DFT results

| Compound | Space group | System | Method | Remark | Result | measured |
|---|---|---|---|---|---|---|
| Na2YBiTe2Se2 | #10 | - | r2SCAN+D3(BJ)-ATM | - | volume 29.0 Å3/atom | - |
| SrIrRhSe6 | #149 | - | r2SCAN | - | volume 23.8 Å3/atom | - |
| Hf2WIn | #123 | - | HISS | - | bulk modulus 145 GPa | - |
| zinc-blende BeSe | F-43m | +1.5% biaxial strain in the (001) plane | LDA | - | computed lowest direct bandgap 4.178 eV | unstrained BeSe (zincblende, F-43m): smallest direct gap = 5.5 eV (direct gap at zone centre) |
| LiScSSe | #9 | - | HSE06+BSE | - | exciton binding energy (lowest direct state) 0.755 eV; optical gap (lowest bright exciton) 2.882 eV; 589 nm refractive index with excitonic contributions included 2.496 | - |
| wurtzite magnesium telluride | #186 | 1 GPa | sX-LDA | - | computed E_g 3.18 eV | MgTe (β, wurtzite, P63mc) at ambient pressure: band gap = 3.49 eV (direct) |
| Ga2AlNP2 | #156 | (0001) biaxial strain, ε = +3% | r2SCAN | - | minimum optical phonon frequency ω_min at the Γ point (imaginary modes negative) 73.96 cm-1 | - |
| ordered Cd0.25Hg0.5Zn0.25Te | #82 | - | rev-vdW-DF2 | - | volume 34.8 Å3/atom | - |
| Zr4PdPtSi4 | #12 | - | WC | - | density of electronic states g(E) within roughly 0.4 eV on either side of the Fermi level 0.582 states/eV per atom | - |
| ordered In0.4Al0.6As0.6P0.4 | #160 | (0001) biaxial strain, ε = +0.5% | SevenNet-l3i5 (machine-learned potential) | - | strain-induced change in total energy 0.487 meV atom⁻¹; direction-averaged in-plane stress σ_ip (positive for tension) 0.629 GPa | - |
| ZnVGe | #129 | - | PBEsol | - | ΔH_f -0.17 eV per atom | - |
| ordered GaP0.2Sb0.8 | #160 | - | rMS-RPBEl | doubtful: it includes the strain energy of another functional's geometry | ΔH_f -0.14 eV per atom | - |
| Ba2Ru2RhAuB4 | C222 | - | PBEsol | - | Debye temperature Θ_D from the average sound velocity 341.7 K | - |
| LaMn2Ge2N | #65 | - | LDA | - | computed E_g 0.00 eV | - |
| La3PSeS | C2 | - | HSEsol | - | volume 26.3 Å3/atom | - |
| CdAl2Te4 | #111 | - | PET-MAD-S 1.6 (machine-learned potential) | - | ΔH_f -0.58 eV per atom | - |